Computed values

* NaClO4·H2O [C2/c]: DFT-r2SCAN electron band mass 0.60 m_0
* HfRh2Zn [Fm-3m]: DFT-r2SCAN ΔEf -0.90 eV/atom
* Co2Ni8Ir [C2/m]: DFT-r2SCAN Co–Ni nearest-neighbor distance 2.44 angstrom, dNN(Ni–Ni) 2.45 angstrom, Ni–Ir nearest-neighbor distance 2.50 angstrom
* Rb4LiPu3O12 [I4/m]: r2SCAN+U opposite-spin valence band edge below the VBM 0.46 eV, CBM offset between the two spin channels 0.24 eV
* ScZrAl2 [Pmma]: DFT-r2SCAN CIELAB lightness L* 78, colour parameter a* 1, b* coordinate in CIELAB colour space 3, CIELAB chroma C* 4
* CrRh2O6 [P-31m]: DFT-HSE06 calculated band gap in one spin channel 3.10 eV
* FrNaS [P4/nmm]: r2SCAN+rVV10 Na–S nearest-neighbor distance 2.82 angstrom, Fr–S nearest-neighbor distance 3.64 angstrom
* MnNiPtIn [F-43m]: DFT-r2SCAN avg. Bader vol. (Mn) 11.2 Å3, avg. Bader vol. (Ni) 13.5 Å3, avg. Bader vol. (Pt) 21.1 Å3, avg. Bader vol. (In) 14.8 Å3
* NiPt2Cu [P4/mmm]: DFT-r2SCAN 3d orbital population per Ni atom (occupied states) 8.7, occupied Ni 3d band center relative to the Fermi level -1.86 eV, 5d orbital population per Pt atom (occupied states) 9.1, occupied Pt 5d band center relative to the Fermi level -3.34 eV, 3d orbital population per Cu atom (occupied states) 9.7, occupied Cu 3d band center relative to the Fermi level -2.45 eV
* V2CrMn [P4/mmm]: DFT-r2SCAN average spin moment ms per V site including the moments it induces 1.64 Bohr magnetons, average spin moment ms per Cr site including the moments it induces 1.87 Bohr magnetons, average spin moment ms per Mn site including the moments it induces 2.07 Bohr magnetons
* NaAc4AuO8 [Cmmm]: DFT-r2SCAN valence-band separation Ev1 − Ev2 0.04 eV
* Ti2MnIr2AgAl2 [P-4m2]: DFT-r2SCAN 3d orbital population per Ti atom (occupied states) 2.9, occupied Ti 3d band center relative to the Fermi level -2.63 eV, 3d orbital population per Mn atom (occupied states) 6.1, occupied Mn 3d band center relative to the Fermi level -1.41 eV, 5d orbital population per Ir atom (occupied states) 8.1, occupied Ir 5d band center relative to the Fermi level -3.54 eV
* Bi2SiO5 [Pnma]: DFT-r2SCAN effective hole mass parallel to b 0.54 m_0, a-axis hole mass mh,a 6.2 m_0
* Ce2US6 [Immm]: DFT-r2SCAN avg. Bader vol. (Ce) 18.3 Å3, avg. Bader vol. (U) 18.9 Å3, avg. Bader vol. (S) 25.8 Å3
* Sc5NiGa2 [Pbam]: DFT-r2SCAN spectral reflectance R(λ) at 450 nm 45 %, spectral reflectance R(λ) at 550 nm 45 %, spectral reflectance R(λ) at 633 nm 52 %, spectral reflectance R(λ) at 650 nm 52 %
* Fe2RuRh9 [P4/mmm], 99Ru Mössbauer parameters: DFT-r2SCAN Ru isomer shift relative to Ru metal -0.08 mm/s, nuclear quadrupole coupling constant of ruthenium -0.06 mm/s, electric field gradient (EFG) Vzz at ruthenium nuclei -0.74 ×10²¹ V/m², EFG asymmetry parameter η at the Ru site 0.00